First-principles data

At the r²SCAN level, an O vacancy with added 2 H near the interface of amorphous SiO₂ on amorphous InGaZnO₄ (model 2) (depth in a-SiO₂ = 5.7 Å, relative to interface 2) (remark: one site in one model; not checked against measurements) shows a binding energy (positive if bound) relative to 2 free H atoms (charge +2 before and after) of 4.56 eV, a binding energy (positive if bound) relative to 2 free H atoms (charge 0 before and after) of 6.87 eV and a binding energy (positive if bound) relative to 2 free H atoms (Fermi level at the CBM of amorphous InGaZnO4) of 6.39 eV.
At the HSE level, O-deficient site (V_O) with 2 H added, close to the a-Al₂O₃/a-InGaZn₄O₇ interface (depth in a-Al₂O₃ = 5.2 Å, relative to interface 1) (remark: one site in one model; a nearby site is lower; a lower state of another sort isn't counted; includes a wider rearrangement of the stack; a lower structure may be missing; the passivant doesn't stay bonded at the defect; an unsure charge correction; not checked against measurements) shows a binding energy (positive if bound) relative to 2 free H atoms (Fermi level at the VBM of amorphous InGaZn4O7) of 9.30 eV and a binding energy (positive if bound) relative to 2 free H atoms (Fermi level at mid-gap of amorphous InGaZn4O7) of 6.83 eV.
At the HISS level, O-deficient site (V_O) with 2 H added, close to the a-HfO₂/a-InGaZn₄O₇ interface (depth in a-HfO₂ = 1.8 Å, relative to interface 1) (remark: one site in one model; the defect moves or rebonds away from this site; a lower structure may be missing; the passivant doesn't stay bonded at the defect; not checked against measurements) shows a binding energy (positive if bound) relative to 2 free H atoms (Fermi level at the VBM of amorphous InGaZn4O7) of 11.31 eV, a binding energy (positive if bound) relative to 2 free H atoms (Fermi level at mid-gap of amorphous InGaZn4O7) of 7.91 eV and a binding energy (positive if bound) relative to 2 free H atoms (Fermi level at the CBM of amorphous InGaZn4O7) of 4.52 eV.
At the HISS level, an O vacancy with added 2 H near the interface of amorphous Al2O3 on bixbyite In2O3(001) (0.1 Å into the amorphous Al2O3 from interface 1) (remark: one site in one model; a nearby site is lower; a lower state of another sort isn't counted; a lower structure may be missing; the passivant doesn't stay bonded at the defect; its depth differs with its charge; not checked against measurements) shows a binding energy (positive if bound) relative to 2 free H atoms (charge +2 before and after) of 5.46 eV.
At the HISS level, O-deficient site (V_O) with 2 H added, close to the a-Al₂O₃/a-InGaZnO₄ interface (depth in a-Al₂O₃ = 1.2 Å, relative to interface 1) (remark: one site in one model; includes a wider rearrangement of the stack; not checked against measurements) shows a binding energy (positive if bound) relative to 2 free H atoms (charge 0 before and after) of 3.56 eV.
According to HISS, O-deficient site (V_O) with 2 H added, close to the a-Al₂O₃/a-InGa₃Zn₂O₈ interface (depth in a-InGa₃Zn₂O₈ = 1.1 Å, relative to interface 1) (remark: one site in one model; a lower structure may be missing; includes a wider rearrangement of the stack; not checked against measurements) has a binding energy (positive if bound) relative to 2 free H atoms (charge +2 before and after) of 5.27 eV and a binding energy (positive if bound) relative to 2 free H atoms (Fermi level at the CBM of amorphous InGa3Zn2O8) of 5.27 eV.
At the HSE level, an O vacancy with added 2 H near the interface of Si4O5N2 on Si(001) (depth in a-Si₄O₅N₂ = 0.3 Å, relative to interface 1) (remark: one site in one model; not checked against measurements) shows a binding energy (positive if bound) relative to 2 free H atoms (charge 0 before and after) of 5.11 eV, a binding energy (positive if bound) relative to 2 free H atoms (Fermi level at the VBM of Si) of 5.11 eV, a binding energy (positive if bound) relative to 2 free H atoms (Fermi level at mid-gap of Si) of 5.11 eV and a binding energy (positive if bound) relative to 2 free H atoms (Fermi level at the CBM of Si) of 5.11 eV.
According to HISS, a regular Si-Si bond with added 2 H near the interface of nitrided SiO2 on Si(001) (d_int = 1.2 Å (in Si, from interface #1)) (remark: one site in one model; not checked against measurements) has a binding energy (positive if bound) relative to 2 free H atoms (charge 0 before and after) of 4.87 eV, a binding energy (positive if bound) relative to 2 free H atoms (Fermi level at the VBM of Si) of 4.87 eV, a binding energy (positive if bound) relative to 2 free H atoms (Fermi level at mid-gap of Si) of 4.87 eV and a binding energy (positive if bound) relative to 2 free H atoms (Fermi level at the CBM of Si) of 4.87 eV.
At the HISS level, a Si vacancy with added 2 H near the interface of Si3N4 on Si(001) (d_int = 3.8 Å (in Si, from interface #1)) (remark: one site in one model; the defect moves or rebonds away from this site; includes a wider rearrangement of the stack; the carrier is trapped on other atoms nearby; not checked against measurements) shows a binding energy (positive if bound) relative to 2 free H atoms (charge -1 before and after) of 5.60 eV.
According to r²SCAN, an O vacancy with added 2 H near the interface of amorphous HfO2 on amorphous In2O3 (2.4 Å into the amorphous In2O3 from interface 1) (remark: one site in one model; a lower structure may be missing; not checked against measurements) has a binding energy (positive if bound) relative to 2 free H atoms (charge +2 before and after) of 5.20 eV.
At the HSE level, O-deficient site (V_O) with 2 H added, close to the a-HfO₂/a-InGa₃Zn₂O₈ interface (depth in a-InGa₃Zn₂O₈ = 2.5 Å, relative to interface 1) (remark: one site in one model; includes a wider rearrangement of the stack; a lower structure may be missing; the passivant doesn't stay bonded at the defect; not checked against measurements) shows a binding energy (positive if bound) relative to 2 free H atoms (Fermi level at the VBM of amorphous InGa3Zn2O8) of 11.46 eV and a binding energy (positive if bound) relative to 2 free H atoms (Fermi level at mid-gap of amorphous InGa3Zn2O8) of 8.60 eV.
At the HSE level, an O vacancy with added 2 H near the interface of amorphous HfO2 on amorphous In3GaZn2O8 (0.5 Å into the amorphous In3GaZn2O8 from interface 2) (remark: one site in one model; the defect moves or rebonds away from this site; a lower structure may be missing; not checked against measurements) shows a binding energy (positive if bound) relative to 2 free H atoms (charge +2 before and after) of 4.47 eV.
According to HISS, O-deficient site (V_O) with 2 H added, close to the a-Al₂O₃/a-In₃GaZn₂O₈ interface (depth in a-In₃GaZn₂O₈ = 2.6 Å, relative to interface 1) (remark: one site in one model; the defect moves or rebonds away from this site; a lower structure may be missing; the passivant doesn't stay bonded at the defect; an unsure charge correction; not checked against measurements) has a binding energy (positive if bound) relative to 2 free H atoms (Fermi level at the VBM of amorphous In3GaZn2O8) of 11.15 eV and a binding energy (positive if bound) relative to 2 free H atoms (Fermi level at mid-gap of amorphous In3GaZn2O8) of 7.96 eV.
At the r²SCAN level, an O vacancy with added 2 H near the interface of orthorhombic Hf0.5Zr0.5O2(100) on amorphous SiO2 (0.7 Å into the orthorhombic Hf0.5Zr0.5O2 from interface 1) (remark: one site in one model; the passivant doesn't stay bonded at the defect; its depth differs with its charge; not checked against measurements) shows a binding energy (positive if bound) relative to 2 free H atoms (Fermi level at the VBM of orthorhombic Hf0.5Zr0.5O2) of 9.02 eV.